Calculations on AsPSnZn (R3m) with GGA-PBEsol yield a bulk modulus of 62 GPa.
Calculations on BeMg3STe3 (R3m) with HSE yield a density of 3.722 g/cm³, a mean distance to the nearest neighbour of 2.421 Å, a lattice constant a of 8.627 Å, a lattice constant c of 10.32 Å and a mean distance from the Mg site to its 4 nearest neighbours of 2.705 Å.
With r2SCAN+rVV10, we obtain for Mo2SSe7W2 (P3m1) a volume of 20 Å³/atom.
With HSE, we obtain for bcc gold (remark: doubtful: it includes the strain energy of another functional's geometry) an energy relative to the fcc structure of 28.18 meV/atom.